Ba3RuO7 (No. 127) by r²SCAN => plasma frequency 0.36 eV, Fermi velocity vF (rms) 0.90 ×10⁵ m/s, λ × ρ0 378 ×10⁻¹⁶ Ω m², ħω_p,min 0.35 eV, largest principal plasma frequency 0.37 eV, ρλ product along the best axis 372 ×10⁻¹⁶ Ω m²
CaMg2SbAs (P3m1) by r2SCAN+rVV10 => pressure coefficient of the band gap dE_g/dP -17.3 meV/GPa, computed V(dE_g/dV) 0.85 eV, computed derivative of the smallest direct gap with respect to ln V -3.14 eV, bulk modulus 49.3 GPa